| formula | symmetry | case | functional | remark | result |
|---|---|---|---|---|---|
| cubic AlAs (aluminum arsenide) | F-43m | lattice Al atom given an initial recoil energy, bonded to 4 As, 144-atom cell at 0 K, kicked along [-1 0.15 0.55], 46° from pointing at a bonded neighbour, on a line that passes 1.1 Å from the As atom 4.6 Å ahead, one trajectory after a recoil of 29.7 eV | r²SCAN molecular dynamics | - | distance of the primary knock-on atom (PKA) from its initial position at 3.88 fs 0.56 Å; distance of the primary knock-on atom (PKA) from its initial position at 5.47 fs 0.79 Å; distance of the primary knock-on atom (PKA) from its initial position at 7.1 fs 1.01 Å; distance of the primary knock-on atom (PKA) from its initial position at 11.33 fs 1.57 Å; distance of the primary knock-on atom (PKA) from its initial position at 16.56 fs 2.23 Å; distance of the primary knock-on atom (PKA) from its initial position at 24.2 fs 3.09 Å |
| BN | - | lattice B atom given an initial recoil energy, hexagonal BN structure, bonded to 3 N, 192-atom cell at 0 K, at r2SCAN+rVV10's lattice, kicked along [1 -0.49 -0.51 -0.02], 31° from pointing at a bonded neighbour, on a line that passes 0.1 Å from the B atom 2.5 Å ahead, one trajectory after a recoil of 67.5 eV | r²SCAN molecular dynamics | - | distance of the primary knock-on atom (PKA) from its initial position at 22.55 fs 1.88 Å; distance of the primary knock-on atom (PKA) from its initial position at 33.96 fs 1.75 Å; distance of the primary knock-on atom (PKA) from its initial position at 50.72 fs 1.06 Å; distance of the primary knock-on atom (PKA) from its initial position at 76.82 fs 1.07 Å; distance of the primary knock-on atom (PKA) from its initial position at 115.81 fs 1.20 Å; distance of the primary knock-on atom (PKA) from its initial position at 171.32 fs 1.24 Å |
| WS2 | - | recoiling S atom, 2H polytype, bonded to 3 W, 150-atom cell at 0 K, at r2SCAN+rVV10's lattice, kicked along [0.8 -1 0.2 -0.14], 60° from pointing at a bonded neighbour, on a line that passes 1.4 Å from the S atom 2.8 Å ahead, one trajectory after a recoil of 14.3 eV | r²SCAN molecular dynamics | - | distance of the primary knock-on atom (PKA) from its initial position at 442.38 fs 4.41 Å; distance of the primary knock-on atom (PKA) from its initial position at 664.1 fs 5.12 Å |
| InGaZnO4 | - | recoiling O atom, layered, Ga/Zn-ordered structure, axes b < a < c, bonded to 2 Ga and 2 Zn, 182-atom cell at 0 K, kicked about 3° off [010], 33° from pointing at a bonded neighbour, on a line that passes 0.2 Å from the O atom 3.3 Å ahead, one trajectory after a recoil of 17.2 eV | r²SCAN molecular dynamics | may be off, as a trajectory didn't conserve energy well | distance of the primary knock-on atom (PKA) from its initial position at 314.51 fs 3.84 Å; distance of the primary knock-on atom (PKA) from its initial position at 468.26 fs 3.73 Å |
| GaP | F-43m | recoiling P atom, bonded to 4 Ga, 144-atom cell at 0 K, kicked about 3° off [110], 33° from pointing at a bonded neighbour, on a line that passes 0.2 Å from the P atom 3.9 Å ahead, one trajectory after a recoil of 15.7 eV | r²SCAN molecular dynamics | - | distance of the primary knock-on atom (PKA) from its initial position at 40.01 fs 2.48 Å; distance of the primary knock-on atom (PKA) from its initial position at 57.92 fs 3.02 Å; distance of the primary knock-on atom (PKA) from its initial position at 86.61 fs 3.49 Å; distance of the primary knock-on atom (PKA) from its initial position at 133.57 fs 3.58 Å; distance of the primary knock-on atom (PKA) from its initial position at 192.74 fs 3.46 Å; distance of the primary knock-on atom (PKA) from its initial position at 291.88 fs 3.39 Å |